Compound  Space group  Case  Functional  Remark  Result
Cl-terminated α-cristobalite SiO2(101) (4.9 Cl/nm²)  -  aniline adsorbed, 1.63 nm² cell  transition-state theory on HSE06-D3(BJ)//r2SCAN+rVV10  not checked against measurements  common logarithm of k_des in s⁻¹ for the molecularly adsorbed species leaving intact at 150 °C 11.9; common logarithm of k_des in s⁻¹ for the molecularly adsorbed species leaving intact at 250 °C 12.8
tetragonal titanium monoaluminide (TiAl)  P4/mmm, tetragonal  C at a vacancy trap on the Ti sublattice, C next to 2 Al and 3 Ti  RPBE on rescaled r2SCAN geometries  not checked against measurements; run without spin, though r2SCAN would give the crystal moments; a site further from the vacancy may bind it more  interstitial C–vacancy binding energy without zero-point correction (positive = attractive) -0.39 eV; C–vacancy binding energy (relative to interstitial C, positive for attraction, with r2SCAN ZPE correction) -0.38 eV
gas-phase reaction Hf(CH3O)(MeCp)2(CH3) → Hf(HCHO)(MeCp)2 + CH4  -  -  r2SCAN-D4//PBE0-D3(BJ)  not checked against measurements  ΔH_r(T = 298 K) 96.3 kJ/mol
clean cobalt (0001) versus OH-terminated amorphous HfO2 (6.7 OH/nm²)  -  initial uptake of tetrakis(dimethylamido)hafnium after the inhibitor 3-hexyne (100 Pa; a layer with a one-molecule gap in each cell wherever it stays), precursor at 10 Pa  transition-state theory on optB88-vdW//r2SCAN+rVV10 (no better than guessing on published processes)  r2SCAN+rVV10 missed its lab check on sticking probabilities; first steps on ideal surfaces, not a film's selectivity; one patch of a glass that a learned potential made; this approach missed its lab check on selectivity; uptake on Co(0001) is rough  orders of magnitude by which uptake on Co(0001) is faster than on HfO2 at 150 °C -9.6; orders of magnitude by which uptake on Co(0001) is faster than on HfO2 at 250 °C -9.5; orders of magnitude by which uptake on Co(0001) is faster than on HfO2 at 350 °C -9.5
formation of [Fe(C2H6O7P2)(H2O)5]⁺ and H2O from [Fe(H2O)6]³⁺ and C2H6O7P2²⁻ in aqueous solution  -  ligand, in any protonation state: 1-hydroxyethane-1,1-diphosphonate  ωB97M-V/SMD//B3LYP-D4 with 12 explicit outer waters  this method missed its lab check; the method's mean absolute error on like measurements is 1.8 log units  common logarithm of the equilibrium binding constant at 25 °C 7.2; standard Gibbs free energy of reaction at 25 °C -40.9 kJ/mol
cubic ScIr3B  Pm-3m, cubic  r2SCAN structure  DFT-r2SCAN  -  ballistic-limit conductance per cross-sectional area, current crossing the (001) plane 0.552 ×10¹⁵ S/m²; ballistic-limit conductance per cross-sectional area, current crossing the (110) plane 0.518 ×10¹⁵ S/m²; ballistic-limit conductance per cross-sectional area, current crossing the (111) plane 0.533 ×10¹⁵ S/m²
amorphous HfO2 with 6.7 OH per nm²  -  reaction [C6H5N]H* + HfCp(NMe2)3 → [C6H5N]Hf(C5H5)(NMe2)2* + HNMe2 (HfCp(NMe2)3 = (cyclopentadienyl)tris(dimethylamido)hafnium) at a full inhibitor layer of aniline (bound by aniline + OH* → C6H6N* + H2O; 4.2 per nm²), less one molecule per cell,, 1.19 nm² cell  r2SCAN+rVV10  not checked against measurements; an unconfirmed saddle; one patch of a glass that a learned potential made  ΔE‡ relative to the separated reactants 0.90 eV; energy barrier with respect to the adsorbed state 1.71 eV
beta-tungsten diphosphide  -  -  RPBE//rev-vdW-DF2  not checked against measurements  harmonic Gibbs free energy of formation at 200 °C from solid W and black phosphorus -0.346 eV/atom; harmonic Gibbs free energy of formation at 300 °C from solid W and black phosphorus -0.340 eV/atom; harmonic Gibbs free energy of formation at 400 °C from solid W and black phosphorus -0.335 eV/atom
gallium mononitride (GaN)  -  oxygen–vacancy defect pair (ON–VGa), charge +1, spin 3/2, about Cs symmetry, nucleus: Ga with 4 N at 1.93 to 1.95 Å, 1.94 Å from the atom with the most spin, mean of 2 alike  PBEsol on HSE06 geometries  a state with opposed spins is lower; the ground state is unsure  ⁶⁹Ga nuclear quadrupole coupling eQV_zz/h 11.1 MHz; ∫(ρ↑ − ρ↓) dV over the atom's Voronoi cell -0.001 electrons
gas-phase ligand exchange Pt(MeCp)(CH3)3 + SiH2Cl2 → Pt(MeCp)(CH3)2Cl + SiH2ClCH3  -  -  ωB97M-V//ωB97X-D3(BJ)  not checked against measurements  ΔH_r(T = 298 K) 12.7 kJ/mol; Gibbs free energy of reaction at 100 °C and 1 bar 13.1 kJ/mol; Gibbs free energy of reaction at 200 °C and 1 bar 12.8 kJ/mol; Gibbs free energy of reaction at 300 °C and 1 bar 12.4 kJ/mol; Gibbs free energy of reaction at 400 °C and 1 bar 11.9 kJ/mol
wurtzite AlN with 8.33% B and 8.33% Lu on the cation sublattice  -  stress-free, one quasi-random Al40B4Lu4N48 cell, lowest unconstrained path found for polarization reversal in 48 formula units  DFT (LDA)  not checked against measurements  energy barrier for polarization reversal 81.6 meV per formula unit
dissociation of adsorbed CH3C(O)2CHC(CH)O into adsorbed CH3C(O)2CC(CH)O and H on Ru(10-15)  -  -  harmonic transition-state theory on RPBE//rev-vdW-DF2  -  log10 of the rate constant of the forward reaction in s⁻¹ at 200 °C 7.0; log10 of the rate constant of the forward reaction in s⁻¹ at 300 °C 8.1; log10 of the rate constant of the forward reaction in s⁻¹ at 400 °C 8.9; log10 of the reverse reaction rate per site in s⁻¹ at unit coverages and 300 °C 5.6
H_i in a-In-Ga-Zn-O (In:Ga:Zn = 1:1:4)  -  156-atom sample no. 5, Fermi level at the conduction band minimum, against ½H2  HISS  a learned potential made the glass; the activation energy is too high, to judge by measurements  E_f + E_m (lowest formation energy, long-range migration barrier), q = +1 0.89 eV
Sc2Ni  Fd-3m  r2SCAN structure  LAK + Boltzmann transport with a constant mean free path  the same calculation in r2SCAN missed its lab check  single-band carrier concentration at 295 K from the absolute value of the mean R_H 4.26 ×10²² cm⁻³; Hall mobility per nanometre of carrier mean free path (T = 295 K) 0.499 cm² V⁻¹ s⁻¹
gas-phase reaction Mo(MeCp)(CO)2(NO) → Mo(MeCp)(CO)2 + NO  -  -  a collision-limit estimate on r2SCAN-D4//PBE0-D3(BJ)  not checked against measurements; a ground state's spin is unsure  log10 of an upper bound on the high-pressure rate constant in s⁻¹ at 200 °C -21.8; log10 of an upper bound on the high-pressure rate constant in s⁻¹ at 300 °C -14.6; log10 of an upper bound on the high-pressure rate constant in s⁻¹ at 400 °C -9.6
dissociative electron attachment to gas-phase PHCl2 yielding Cl⁻ and PHCl  -  -  B2GP-PLYP-D3(BJ)//ωB97X-D3(BJ)  not checked against measurements  thermodynamic threshold energy at 0 K -0.28 eV